compound, method, remark, standard deviation over sites of the effective correlation energy U [eV]
substitutional N on the O site in amorphous In-Zn-O (In:Zn = 5:1), r2SCAN meta-GGA, "a learned potential made the glass; not checked against measurements, and a related check on crystals missed; a single hole may be bound too weakly", 0.43
substitutional N on the O site in amorphous In-Ga-O (In:Ga = 2:1), HISS, "a learned potential made the glass; not checked against measurements, and a related check on crystals missed; a single hole may be bound too weakly", 0.76
N on O's site in amorphous In-Ga-Zn oxide (In:Ga:Zn = 3:2:1), HSE06 (relaxed in HSE06), "a learned potential made the glass; not checked against measurements, and a related check on crystals missed", 0.30
N_O defect in a-In-Ga-Zn-O with a cation ratio of In:Ga:Zn = 1:1:4, r2SCAN meta-GGA, "a learned potential made the glass; not checked against measurements, and a related check on crystals missed; a single hole may be bound too weakly", 0.55
N_O defect in a-In-Ga-Zn-O with a cation ratio of In:Ga:Zn = 10:1:1, r2SCAN meta-GGA, "a learned potential made the glass; not checked against measurements, and a related check on crystals missed; a single hole may be bound too weakly", 0.51
N_O defect in a-In-Ga-Zn-O with a cation ratio of In:Ga:Zn = 2:1:1, DD-PBE0, "a learned potential made the glass; not checked against measurements, and a related check on crystals missed; a single hole may be bound too weakly", 0.64